Simulation summary

Calculations on monoclinic W₂HfTiSi₂Ge₆ in C2 with PET-OMat-S (machine-learned potential) yield a transverse speed of sound in a polycrystal of 3.127 km/s and an elastic Debye temperature of 412.2 K. Calculations on the (10-10) surface of Y2ZrN3 in P-3m1 (5.8 Å film) with r²SCAN+SOC (remark: doubtful: it includes the strain energy of another functional's geometry) yield a surface energy of 2.30 J/m2. With DFT (r2SCAN), we obtain for Zn substituting for Au in NaAuGe in Imm2 (1 in 8) a substitution energy of 0.39 eV. Calculations on the (100) surface of In4AlP2Sb3 in C2 (9.7 Å film) with DFT (PBEsol) yield a computed smallest direct gap of 0.929 eV. With mBEEF, we obtain for Ru substituting for Nb in A15 Nb3Al in Pm-3n (1 in 24) a density of states within about 0.4 eV of the Fermi level of 1.120 states/eV per atom. With DFT (PBEsol), we obtain for orthorhombic ZrAgAl in Cmcm an elastic Debye temperature of 345.1 K. Calculations on substitutional Cl on the S site (site 1 of 3) in triclinic HfSn₃S₄Se₄ in P1 (1/12 substitution) with PET-MAD-S 1.6 (machine-learned potential) (remark: doubtful: it includes the strain energy of another functional's geometry) yield a substitution energy of -1.05 eV. With r²SCAN+SOC, we obtain for YAu5 in F-43m a density of states within about 0.4 eV of the Fermi level of 0.472 states/eV per atom.